formula & symmetry & case & theory & workfunction [eV] \\
\hline
LiFeO2 & Fd-3m & (100) surface & r2SCAN meta-GGA & 4.6 \\
Cu6GaGe & P4/mmm & (112) surface & r2SCAN meta-GGA & 4.9 \\
HfCu & Cmcm & (010) slab & r2SCAN meta-GGA & 3.7 \\
Hf2Ni3Si4 & Cmce & (110) surface, no spin & r2SCAN meta-GGA & 4.5 \\
DyCo2In & Pmma & (001) slab & r2SCAN meta-GGA & 4.0 \\
FeIrSi & Pnma & (001) slab & r2SCAN meta-GGA & 4.7 \\
ordered Hf0.25Ti0.75N & P6_3/mmc & (10-12) slab & r2SCAN meta-GGA & 3.4 \\
IrCu2Zn & P4/nmm & (103) slab & r2SCAN meta-GGA & 4.8 \\